DFT results

Compound & Symmetry & Functional & DOS within ~0.2 eV of E$_F$ [states/eV per atom] & avg. Fermi velocity v$_F$ [10⁵ m/s] \\
\hline
orthorhombic Sn$_2$CGe & Pmm2, orthorhombic & PBE & 0.425 & 6.265 \\